{"formula": "Np3LaCs2O12", "sg": "C2/m", "xc": "r²SCAN+U", "La quadrupolar coupling constant C_Q (absolute value) [MHz]": 74.3, "highest-frequency La NQR line [MHz]": 15.9}
{"formula": "Sc5Ag", "sg": "Cm", "xc": "r2SCAN", "plasma frequency ω_p [eV]": 1.86, "rms band velocity at the Fermi level [×10⁵ m/s]": 2.18, "ρ_0 × λ [×10⁻¹⁶ Ω m²]": 33.9, "lowest plasma frequency ω_p [eV]": 0.85, "maximum plasma energy ħω_p [eV]": 2.75, "ρλ product along the best axis [×10⁻¹⁶ Ω m²]": 16.8}
{"formula": "PbLiPO4", "sg": "Pna21", "xc": "r2SCAN", "m_h* along a [m0]": 2.8, "m*_h,∥c [m0]": 4.7}
{"formula": "Li3Ni2SbO6", "sg": "C2/m", "xc": "GW (G0W0 from r²SCAN)", "calculated direct band gap [eV]": 4.65, "calculated E_g (with SOC) [eV]": 4.60, "Z_VBM": 0.69, "quasiparticle renormalization factor Z at the CBM": 0.81}
{"formula": "PdFe2Ta", "sg": "P4/mmm", "xc": "r2SCAN", "average QTAIM charge of Ta [e]": 1.15, "average QTAIM charge of Fe [e]": -0.07, "average QTAIM charge of Pd [e]": -1.00}
{"formula": "Ga6PdLa", "sg": "P4/mmm", "xc": "r2SCAN", "average imaginary part of the interband relative permittivity (800–2500 nm)": 42}
{"formula": "Ga5PdRh4", "sg": "P4/mmm", "xc": "r2SCAN", "minimum Rh–Ga interatomic distance [Å]": 2.59, "minimum Pd–Ga interatomic distance [Å]": 2.68}
{"formula": "IrNdP", "sg": "I41md", "xc": "r2SCAN", "R(450 nm) [%]": 47, "R(550 nm) [%]": 48, "R(633 nm) [%]": 49, "R(650 nm) [%]": 49}
{"formula": "Ga3AuCa", "sg": "Cmcm", "xc": "r2SCAN", "dip position in the reflection spectrum [nm]": 430, "reflectance R(λ_dip) [%]": 53}
{"formula": "SnCs2BrCl3", "sg": "I4mm", "xc": "r²SCAN+rVV10", "hole effective mass in the ab plane [m0]": 0.15}
{"formula": "La2LiCsTe4", "sg": "Cmcm", "xc": "r²SCAN+rVV10", "V/N [Å^3/atom]": 37.4}
{"formula": "La3WO6(BO3)", "sg": "P63", "xc": "r²SCAN shifted to the HSE06 gap", "lowest photon energy with direct absorption coefficient α_dir ≥ 1 μm⁻¹ [eV]": 5.00, "calculated optical absorption onset relative to E_g [eV]": 0.15, "lowest photon energy with direct absorption coefficient α_dir ≥ 10 μm⁻¹ [eV]": 5.18, "absorption coefficient at 589 nm from direct transitions [per μm]": 0.00, "theoretical maximum power conversion efficiency of a 0.5 μm thick solar cell from direct absorption [%]": 0.0}
{"formula": "SnCa3Te4", "sg": "P4/mmm", "xc": "r2SCAN", "r2SCAN-calculated gap in the absence of spin-orbit effects [eV]": 0.81}
{"formula": "Au4MgCa", "sg": "P6/mmm", "xc": "r2SCAN", "imaginary part of the interband dielectric function at 0.5 eV": 3.0, "imaginary part of the interband dielectric function at 0.75 eV": 2.3, "imaginary part of the interband dielectric function at 1 eV": 12, "imaginary part of the interband dielectric function at 1.25 eV": 15, "imaginary part of the interband dielectric function at 1.5 eV": 18, "imaginary part of the interband dielectric function at 2 eV": 8.3}
{"formula": "Ga2RuLa", "sg": "P21/m", "xc": "r2SCAN", "V/N [Å^3/atom]": 19.5}
{"formula": "In3Pt2PdLa3", "sg": "P-62m", "xc": "r2SCAN", "dip position in the reflection spectrum [nm]": 420, "reflectance R(λ_dip) [%]": 41}